{"compound": "aqueous reaction H14F2Si10 (SMILES F[Si]1(F)[SiH]2[SiH2][SiH]3[SiH2][SiH]([SiH2]2)[SiH2][SiH]1[SiH2]3) + HOCl → HCl + H14F2OSi10 (SMILES F[Si]1(F)O[SiH]2[SiH2][SiH]3[SiH2][SiH]([SiH2]2)[SiH2][SiH]1[SiH2]3)", "system": "solutes in molecular (undissociated) form, 1 M in pure water, implicit solvation only", "method": "PBE0-D3(BJ)/SMD//B3LYP-D4", "remark": "checked against only a few measurements", "Gibbs energy of reaction at 25 °C [kJ/mol]": -410.0}
{"compound": "SiC (silicon carbide)", "space_group": "F-43m, #216", "system": "uniaxial strain εzz, z ⊥ (110), εxx = εyy = εxy = 0", "method": "DFT-r2SCAN", "volume change (at 1.2% tensile strain) [%]": 1.2, "volume change (at 3% tensile strain) [%]": 3.0, "volume change (at 6% tensile strain) [%]": 6.0, "volume change (at 9% tensile strain) [%]": 9.0, "volume change (at 12% tensile strain) [%]": 12.0, "volume change (at 15% tensile strain) [%]": 15.0}
{"compound": "amorphous InZnO_x (In/Zn = 1/5)", "system": "Zn atom (bonded to 4 O; to 5 O without the defect; 2.95 Å from the defect) at an O vacancy holding one H (charge -1; as H on metal; the missing O was bonded to 2 In and 1 Zn; nearest metals In at 1.7 Å, Zn at 1.8 Å, In at 2.6 Å, Zn at 2.8 Å and In at 3.0 Å)", "method": "DFT-r2SCAN", "remark": "such values missed their lab check; a learned potential made the glass; it may ionize in a larger cell; metals trap two of the electrons, and in HSE06 such forms are almost never as stable as charge +1", "quadrupole coupling C_Q of ⁶⁷Zn [MHz]": 17.9, "field-gradient asymmetry η": 0.64}
{"compound": "amorphous multicomponent oxide with In, Ga and Zn cations in a mole ratio of 3:1:2", "system": "In atom (neighbours O at 2.08, 2.13, 2.21, 2.30 and 2.30 Å; H at 2.09 Å; nearest metal Zn at 3.16 Å; 2.07 Å from the defect) at an O vacancy holding two H (charge 0; as two H on metals; the missing O was bonded to 4 In; nearest metals In at 2.1 Å, In at 2.2 Å, In at 2.5 Å, In at 2.5 Å and Ga at 3.6 Å)", "method": "HSE06 ΔSCF on r2SCAN geometries", "remark": "not checked against measurements; a learned potential made the glass", "core-level In 3d binding-energy shift (relative to its element's mean in the defect-free film) [eV]": 0.44}